Computed values

According to DFT (r2SCAN), YScS4 (P-1) has an average nearest-neighbor distance around Sc (CN = 7) of 2.686 Å.

According to DFT (r2SCAN), Y3ScS8 (yttrium scandium sulfide) (P1) has an average nearest-neighbor distance around Sc (CN = 7) of 2.701 Å.